Calculated properties

a rearranged form of fluorinated α-Al2O3(1-102), with terminal F and bridging F, after replacing 2.5 O per nm² by 2 F each, 1.22 nm² cell by r2SCAN+rVV10 (remark: a rebuilt layer, which a real surface needn't reach) → shift of the vacuum level from the unmodified surface (against the potential deep in the slab) 0.86 eV
transition state in the aqueous oxidation of the Ge-H bond of Ge(GeH3)3-H (a cluster model of germanium) by H2O2 with HF, 3 further explicit waters, etchant at 1 mol/L, its parts already together, one-step oxidation; at this point: Ge-O forms, H-O forms, Ge-H breaks, O-O breaks and H transfer by B3LYP-D4/C-PCM → Ge-H distance (bond to the leaving group) 1.642 Å, magnitude of the imaginary frequency 934 cm-1, Ge-O distance (forming bond) 2.992 Å, angle between the forming bond and the bond to the leaving group 10 degrees
HfAu3 (space group Pmmn), with the a axis shorter than b by RPBE (remark: not checked against measurements) → ballistic conductance per area (across the (111) plane) 0.504 ×10¹⁵ S/m², ballistic conductance per area (mean over all planes) 0.521 ×10¹⁵ S/m²
hydrogenated amorphous silicon carbide (a-SiC:H, 42 at.% H, Si40C44H60 cell), reaction Si-CH3 + HBr → Si-Br + CH4 of one molecule with one Si-CH3 bond, at one 1.89 Å bond picked for a low product, with the attacked Si bonded to 4 C, and the leaving C to 3 H and 1 Si at angles of 104°, 109° and 122° to the bond, before the molecule comes by r2SCAN+rVV10 (remark: the glass is a bond-switching model) → Bader charge of the attacked Si 2.79 e, Bader charge of the leaving C -0.72 e
thermal ALD of TaN on N-terminated ε-TaN(10-11) from Ta(N(CH3)2)5, then N2H4, doses: 10 Pa for 2 s then 100 Pa for 10 s, with 5 s purges by a mean-field microkinetic model on RPBE//rev-vdW-DF2 (worse than guessing on published processes) (remark: this model missed its lab check; the model lacks some of a nitride's states, so a lack of growth may be false; the model has no sink for the precursor's carbon, so any that stays limits growth; no growth of TaN; that may be false, as this functional puts deposition too far uphill) → net N growth per cycle (100 °C) 0.00 atoms/nm², net Ta growth per cycle (100 °C) 0.00 atoms/nm², net N growth per cycle (200 °C) 0.00 atoms/nm², net Ta growth per cycle (200 °C) 0.00 atoms/nm², net N growth per cycle (300 °C) 0.00 atoms/nm², net Ta growth per cycle (300 °C) 0.00 atoms/nm²
SiF4 on clean β-Ga2O3(010), associative (non-dissociative) adsorption at 0.73 nm⁻² by ωB97M-V//r2SCAN+rVV10 (remark: not checked against measurements; the surface is metastable, as it has a lower form; at best metastable, as a reacted form is lower in r2SCAN+rVV10) → adsorption energy (negative if bound) -2.25 eV
(111) surface of iridium with 25% of its fcc hollows occupied by oxygen in a 2×2 superstructure, C atom (in C3H9AlN; bonded to 3 H and N; one of 3 alike) of reacted AlH3(NMe3) (split into C3H11AlN (on Ir and O) and H (on Ir)), adsorbed at a surface density of 0.98 × 10¹⁴ per cm² by r2SCAN+rVV10 (remark: other products may be lower) → bond length C-H 1.09 Å, bond length C-N 1.49 Å, height above the adsorbate-free surface's top heavy atom 2.8 Å
zinc-blende aluminum phosphide, palladium interstitial by HSE06 → distance from the Pd atom to its nearest neighbour, P (charge +1) 2.41 Å
Al(C2H5)3 adsorbed on Al-terminated Al3Ta(110) precovered with 17.9 Ta per nm², 1.4 nm² cell by RPBE//rev-vdW-DF2 (remark: the same calculation in rev-vdW-DF2 missed its lab check on clean surfaces; an adsorbed state may be short-lived; it may split as it lands) → adsorption energy (negative if bound) -1.38 eV
compacted amorphous SiO2, reaction Si-O + HCl → Si-Cl + H-O of one molecule with one Si-O bond, one typical bond, r = 1.63 Å, θ(Si–O–Si) = 124°, nearest neighbors of attacked Si: 4 O, of leaving O: 2 Si by rev-vdW-DF2 on r2SCAN+rVV10 geometries (remark: the same calculation in r2SCAN+rVV10 missed its lab check on reaction energies; the glass is a bond-switching model; the attacked bond doesn't fully break) → reaction energy (from the free gas and the empty glass, negative if favourable) 1.78 eV
adsorbate-free RuAl(110), ordered monolayer of the phosphonic acid C6H7O3P (R-PO(OH)2 → RPO3H* + ½ H2, R = phenyl) by optB88-vdW on rev-vdW-DF2 geometries (remark: not checked against measurements; r2SCAN+rVV10's magnetism here may be an artefact; a small difference, which magnifies errors; at one density or more, a ring has leant over, and binds through its carbons) → reaction energy per added molecule (on going from 3.19 to 3.99 per nm², negative if favourable) -2.9 eV
a-InGaO (In:Ga = 1:2), O atom (bonded to 2 Ga; 3.24 Å from the defect) at interstitial H (charge -1; as a hydroxyl; nearest metals Ga at 2.4 Å, In at 2.6 Å, Ga at 2.7 Å, Ga at 2.8 Å and Ga at 3.1 Å) by r2SCAN (remark: not checked against measurements; a learned potential made the glass; metals trap two of the electrons, and in HSE06 such forms are almost never as stable as charge +1; includes a lasting rearrangement of the glass; without the cell's charged background, about 0.2 eV higher per unit of positive charge; with the core hole its sign may differ) → initial-state O 1s binding-energy shift (relative to its element's mean in the defect-free film) -0.60 eV, initial-state O 1s binding-energy shift (relative to the same atom without the defect) 0.32 eV
Si(110) with an overlayer of SiO2, O atom (bonded to 1 Si at 1.61 Å and 1 As at 1.77 Å with an angle of 150°; bonded to the added As; 1.9 Å into the amorphous SiO2 from the interface) at a Si dangling bond (backed by two O and one Si) with As in place of the Si (charge 0; 1.5 Å into the amorphous SiO2 from the interface) in a stack by PBEsol ΔSCF on HSE06 geometries (remark: atoms' shifts narrowly missed their lab check; one small model of the interface) → core-level O 1s binding-energy shift (relative to the mean line inside the amorphous SiO2 without the defect) -1.25 eV, initial-state part of the O 1s shift (relative to the mean line inside the amorphous SiO2 without the defect) -0.06 eV, final-state (screening) part of the O 1s shift (relative to the mean line inside the amorphous SiO2 without the defect) -1.19 eV
C on N's site with added H near the interface of Si3N4 on the polar faces of GaN, 6.0 Å deep in GaN, interface 2, N-face (000-1) GaN/Si3N4 by HISS (remark: one site in one model; not checked against measurements) → binding energy (positive if bound) relative to a free H atom (Fermi level at the VBM of GaN) 4.53 eV, binding energy (positive if bound) relative to a free H atom (Fermi level at mid-gap of GaN) 2.51 eV, binding energy (positive if bound) relative to a free H atom (Fermi level at the CBM of GaN) 0.48 eV
gaseous Y(NMe2)2(OH), name: bis(dimethylamido)(hydroxo)yttrium by B2GP-PLYP-D3(BJ)//ωB97X-D3(BJ) (remark: not checked against measurements) → vertical ionization energy 7.53 eV, adiabatic ionization energy 6.93 eV, vertical electron affinity 0.14 eV, adiabatic electron affinity 0.39 eV, anion vertical detachment energy 0.59 eV
gas-phase dissociation YCp2H⁺ (rearranged) → YCpH + Cp⁺ by ωB97M-V//ωB97X-D3(BJ) (remark: not checked against measurements) → dissociation energy at 0 K 5.95 eV
monoclinic hafnia, complex formed by an oxygen vacancy and carbon on the oxygen site, 4-fold Hf-coordinated O site (mean distance 2.20 Å) and 3-fold Hf-coordinated O site (mean distance 2.08 Å), total magnetic moment 0 μB for q = +2 and 1 μB for q = +1, metastable configuration for q = +2 by r2SCAN (remark: one charge is never the lowest (negative U); a lower electronic state was found; the carrier changes its orbital on the way; the host also self-traps holes; such barriers missed their lab check, and real ones can be far lower) → classical capture barrier from the configuration-coordinate curves (hole capture at charge +1) 0.02 eV
clean NiSi(010) (Pnma setting, b the shortest axis), N atom (bonded to 2 C and Sn, and to Ni of the surface; one of 2 alike) of intact adsorbed Sn(NMe2)4, adsorbed at a surface density of 0.44 × 10¹⁴ per cm² by r2SCAN ΔSCF on r2SCAN+rVV10 geometries (remark: its lab check passed, but had no case like this; the thin slab distorts; the surface is metastable, as it has a lower form; at best metastable, as a reacted form is lower) → core-level N 1s binding energy (from the Fermi level, calibrated to one measured line) 397.25 eV
Ti5Si3 (space group P63/mcm), Ar trapped at a vacancy of Ti, the lowest of the inequivalent Ti sites, Ar next to 5 Ti and 3 Si, including the vacancy's formation, Ar taken from Ar gas, removed Ti referred to the pure element by PBEsol on rescaled r2SCAN geometries (remark: not checked against measurements) → solution energy (without zero-point energy) 6.64 eV, solution energy (with zero-point energy from r2SCAN) 6.67 eV
single W adatom on the Ru(0001) surface whose outermost layer is one-quarter Au by r2SCAN+rVV10 (remark: not checked against measurements; the slab's magnetism may be an artefact; the added element's arrangement is assumed) → hopping diffusion barrier in the easiest direction 2.173 eV
hydrogen interstitial near the heterointerface of an amorphous Al2O3 film on amorphous Si3N4, distance to interface 2 = 2.4 Å, in a-Si3N4, CN(N) = 1 at q = +1, CN(Si) = 1 at q = -1 by HSE06 (remark: one site in one model; a metastable level; not converged with the cell's size; this method missed its lab check) → transition level above valence band of amorphous Si3N4 (0/-1) 0.56 eV, transition level below conduction band of amorphous Si3N4 (0/-1) 3.88 eV, transition level above valence band of amorphous Al2O3 (0/-1) 2.69 eV, transition level below conduction band of amorphous Al2O3 (0/-1) 2.75 eV
AlCl3 on Al/Co-terminated CoAl(110) in the presence of preadsorbed CO (6.6 × 10¹⁴ cm⁻²), slab area 0.91 × 10⁻¹⁴ cm² per cell by optB88-vdW//rev-vdW-DF2 (remark: the same calculation in rev-vdW-DF2 missed its lab check on clean surfaces; the layer rearranges into a higher form than its reference, and a lower one may exist) → adsorption energy (negative if bound) -1.41 eV
a-InGaO (In:Ga = 3:1), In atom (neighbours O at 2.10, 2.10, 2.21, 2.27 and 2.50 Å; H at 1.84 Å; nearest metal Ga at 3.10 Å; 1.84 Å from the defect) at interstitial H (charge -1; as H on metal; nearest metals In at 1.8 Å, In at 2.3 Å, Ga at 2.4 Å, Ga at 2.6 Å and Ga at 2.9 Å) by HSE06 on r2SCAN geometries (remark: such values missed their lab check, which had only other elements; a learned potential made the glass; it may ionize in a larger cell; usually not the lowest form at this charge; the sign means little, as η is near 1) → quadrupole coupling C_Q of ¹¹⁵In -287 MHz, field-gradient asymmetry η 0.91
the reaction HfHCpN* → HfCpN* + H* on Hf/N-terminated HfN(100) by harmonic transition-state theory on RPBE//rev-vdW-DF2 → log10 of the forward rate constant in s⁻¹ (200 °C) 0.2, log10 of the forward rate constant in s⁻¹ (300 °C) 2.5, log10 of the forward rate constant in s⁻¹ (400 °C) 4.1, log10 of the backward rate constant in s⁻¹ (300 °C, per site at unit coverages) 8.6
pristine GaN (10-10) facet, Cl atom (in AlCl2; bonded to Al) of reacted AlCl3 (split into AlCl2 (on Ga and N) and Cl (on Ga)), adsorbed at a surface density of 1.01 × 10¹⁴ per cm² by r2SCAN ΔSCF on r2SCAN+rVV10 geometries (remark: its lab check passed, but had no case like this; other products may be lower) → core-level Cl 2p3/2 binding energy (from the vacuum level of the adsorbate-free surface, calibrated to one measured line) 204.42 eV
added oxygen atom in amorphous TiB2, single configuration, highest saddle point along the easiest infinite (percolating) pathway, B/Ti/Ti/Ti neighbours at 1.45/1.95/2.06/2.43 Å, no zero-point correction by PBEsol on rescaled r2SCAN geometries (remark: not checked against measurements; the glass itself settled at a site, which makes this unsure; the glass itself settled at a saddle, which makes this unsure; a most stable site has a host atom moved to another place, and a lower one may have been missed; an unconverged hop may be higher; a lower path may have been missed; for H in metallic glasses such barriers are mostly above the measured ones; a learned potential made the glass) → activation energy of diffusion 4.51 eV
Mo(CO)4* → Mo(CO)3* + CO* on the Mo/Si-terminated tetragonal MoSi2(110) surface by harmonic transition-state theory on RPBE//rev-vdW-DF2 → log10 of the backward rate constant in s⁻¹ (300 °C, per site at unit coverages) 6.9
bare Cu(100), surface Cu atom (bonded to 8 Cu, and to N of the adsorbate; 0.2 Å above the adsorbate-free surface's top heavy atom; one of 2 alike) beside intact adsorbed SiMe2(NMe2)2, coverage 0.99 per nm² by RPBE ΔSCF on r2SCAN+rVV10 geometries (remark: its lab check passed, but had no case like this) → core-level Cu 2p3/2 binding energy (from the Fermi level, calibrated to one measured line) 932.38 eV, core-level Cu 2p3/2 binding-energy shift (relative to the substrate's own line) -0.43 eV
amorphous indium gallium zinc oxide with an atomic ratio of In:Ga:Zn = 3:2:1, O atom (bonded to 3 In and 1 Ga; 2.46 Å from the defect) at an O vacancy (charge +2; the missing O was bonded to 1 In, 1 Ga and 2 Zn; nearest metals Ga at 2.3 Å, Zn at 2.3 Å, Zn at 2.5 Å, In at 2.6 Å and Zn at 3.1 Å) by r2SCAN (remark: such values missed their lab check; a learned potential made the glass; the sign means little, as η is near 1) → quadrupole coupling C_Q of ¹⁷O 3.39 MHz, field-gradient asymmetry η 0.90
the reactant complex of the gas-phase ligand exchange Ru(acac)2(CO)2 + BH3 → RuH(acac)(CO)2 + BH2OC(CH3)(CHC(CH3)(O)), singlet; acac: acetylacetonate by r2SCAN-D4//ωB97X-D3(BJ) (remark: not checked against measurements) → enthalpy at 298 K relative to the separated reactants -67.5 kJ/mol
4H-silicon carbide (space group P63mc, No. 186), complex formed by a carbon self-interstitial and scandium on the silicon site, 4H polytype, charge 0, spin 1/2, on the quasi-cubic site of Si, about Cs symmetry, nucleus: C with 1 C at 1.29 Å, 2 Si at 1.86 Å and 1 Sc at 2.34 Å, with the most spin by PBEsol on HSE06 geometries → isotropic ¹³C hyperfine coupling a 29.5 MHz, axial ¹³C hyperfine coupling b (A∥ = a + 2b) 25.0 MHz, net spin on the atom (in its Voronoi cell) 0.281 electrons
vacancy-compensated Sc-doped Pca2₁ HfO2, Sc on 12.5% of cation sites and vacancies on 3.12% of O sites, (111)-oriented film at -2% epitaxial strain, biaxial, one Hf28Sc4O62 special quasirandom structure, uniform switching in which polar layers become spacers and vice versa by LDA (remark: the same calculation in r2SCAN+rVV10 missed its lab check; real films switch at far lower fields) → intrinsic coercive field from the path's steepest slope (forward) 10.0 MV/cm, intrinsic coercive field from the path's steepest slope (backward) 6.7 MV/cm